DFT results

## amorphous InGaZnO4 of low density (5.24 g/cm³), O atom (bonded to 3 Ga at 1.85 to 1.92 Å), defect-free, quenched sample 2
HSE06 on r2SCAN geometries results
remark: such values missed their lab check; a learned potential made the glass
quadrupole coupling C_Q of ¹⁷O: 6.10 MHz